Simulation summary

CsBaBiI6 in P312 / r2SCAN+rVV10 / ΔEf: -1.26 eV/atom
NpTl2S2Cl2 in C2/m / r2SCAN+rVV10 / ΔEf: -1.42 eV/atom
Co8TaZr3 in R3m / r2SCAN / ΔEf: -0.16 eV/atom
MnLi3SbO6 in C2 / r2SCAN+U / ΔEf: -2.04 eV/atom
Zr2ScSi2 in P4/mbm / r2SCAN / ΔEf: -0.87 eV/atom
BiBa3 in P2_1/m / r2SCAN+rVV10 / ΔEf: -0.68 eV/atom
IrNi3Ge4 in Pm / r2SCAN / ΔEf: -0.29 eV/atom
Al10Ag2Sr in Fmmm / r2SCAN / ΔEf: -0.08 eV/atom
Na2CdMnBr6 in R3 / r2SCAN+U+rVV10 / ΔEf: -1.37 eV/atom
Ca4Ir7Sb6 in Im-3m / r2SCAN / ΔEf: -0.65 eV/atom
TmMnO3 (thulium manganite) in P6_3cm / r2SCAN+U / ΔEf: -3.12 eV/atom
ThTiSi3 in P63/mmc / r2SCAN / ΔEf: -0.71 eV/atom
Ir2SrSi2 in I4/mmm / r2SCAN / ΔEf: -0.96 eV/atom
K9O2Br3F in P-3m1 / r2SCAN+rVV10 / ΔEf: -1.61 eV/atom
ordered KSb0.5As0.5 in Amm2 / r2SCAN+rVV10 / ΔEf: -0.53 eV/atom
PdKCl3 in C2/m / r2SCAN+rVV10 / ΔEf: -1.30 eV/atom
InFe2La6 in Immm / r2SCAN / ΔEf: -0.07 eV/atom
Rh6MoTa in P4/mmm / r2SCAN / ΔEf: -0.43 eV/atom
Pt9MnTi2 in P4/mmm / r2SCAN / ΔEf: -0.81 eV/atom
Au2Pd8Te in C2/m / r2SCAN / ΔEf: -0.15 eV/atom
Au5Rh2La4 in P2/m / r2SCAN / ΔEf: -0.83 eV/atom
Zr3Sb5 in P-4n2 / r2SCAN / ΔEf: -0.65 eV/atom
Cu3Pt2Fe2 in C2/m / r2SCAN / ΔEf: -0.15 eV/atom
Cu2Mn2O7 in Fdd2 / r2SCAN+U / ΔEf: -1.07 eV/atom